According to r²SCAN on HSE06 geometries, Sn on Ga's site next to a vacancy of Ga in beta-Ga2O3 (C2/m) (charge -1, spin 1/2, on the Ga site with 4 O at a mean 1.84 Å and the Ga site with 4 O at a mean 1.84 Å, about Cs symmetry, nucleus: Sn with 6 O at 2.02 to 2.06 Å, part of the defect, 3.71 Å from the atom with the most spin) (remark: this charge is never the stable one; the isotropic part lacks core polarization) has an isotropic component of the tin-119 hyperfine tensor of 6.70 MHz and an anisotropic ¹¹⁹Sn hyperfine coupling constant b (A∥ = a + 2b) of -0.64 MHz.

At the transition-state theory on PBEsol with r²SCAN+rVV10's prefactor level, a single Mg adatom on bare InP(110) (remark: the same calculation in r2SCAN+rVV10 missed its lab check on barriers; the adatom is metastable, as it's lower once it enters or rearranges the surface) shows a Γ_hop per path in the second easiest direction at 25 °C of 1.4e-07 s⁻¹, a Γ_hop per path in the second easiest direction at 100 °C of 0.0013 s⁻¹, a Γ_hop per path in the second easiest direction at 250 °C of 41 s⁻¹ and a Γ_hop per path in the second easiest direction at 400 °C of 13000 s⁻¹.

At the r²SCAN level, Zn_i at the Ga-terminated core of the 90° Shockley partial in GaSb (#216) (Burgers vector 1/6⟨112⟩, line along ⟨110⟩, glide plane (111), core structure: glide set, with the double-period reconstruction, one defect per 17.3 Å of line) (remark: this method missed its lab check in Si) shows a defect–dislocation binding energy at EF = EV + 0.07 eV, positive for attraction of 0.95 eV and a defect–dislocation binding energy at EF = EV + 0.37 eV, positive for attraction of 0.72 eV.

At the r²SCAN+rVV10 level, W(CO)6 adsorbed on Si(111), with one CH3 on each top Si atom (coverage 0.87 per nm², intact) shows an E_def(surface) of 0.00 eV, a distortion energy of the adsorbate, E_dist,ads of 0.00 eV, an adsorbate-slab interaction energy, excluding deformation energies of -0.35 eV and an E_ads,nl (nonlocal dispersion part of the adsorption energy) of -0.27 eV.

According to GGA-PBEsol, Sc-doped tetragonal (P42/nmc) ZrO₂ with Sc on 12.5% of cation sites and compensating vacancies on 3.12% of O sites (clamped to the polar phase's (001) plane at -2% biaxial strain, in its own lowest orientation, one quasi-random Zr28Sc4O62 cell) (remark: not checked against measurements) has a mean electronic dielectric constant of 5.48.

At the r²SCAN on r²SCAN+rVV10 geometries level, a Cl atom (in Cl5W; bonded to W; Cl-W 2.26 Å; one of 2 alike) of reacted WCl6 (split into Cl5W (on Hf and O) and Cl (on Hf)) on bare monoclinic HfO2(-111) (coverage 0.76 per nm²) (remark: other products may be lower) shows a ground-state QTAIM charge of Cl of -0.40 e and a spread of the Cl 2p3/2 initial-state shifts across like atoms (highest minus lowest) of 0.22 eV.

At the r²SCAN level, Fe migration by the vacancy mechanism in Ni3Si (Pm-3m) (on Ni's site, paired with a vacancy of Ni) (remark: this method missed its lab check; an upper bound) shows a diffusion activation energy at constant vacancy concentration of 1.09 eV.

At the HSE06-D3(BJ)//r²SCAN+rVV10 level, the reaction O-H* + As(NMe2)3 → O-As(NMe2)2* + HNMe2 (first ligand exchange) on hydroxylated α-Al₂O₃(0001), with 15.3 bridging OH per nm² (1.37 nm² cell) (remark: r2SCAN+rVV10 missed its lab check on barriers) shows an activation energy from the adsorbed state of 1.21 eV, an energy of the activated complex with the isolated reactants taken as zero of 0.40 eV and an Ea,rev (from adsorbed products) of 0.01 eV.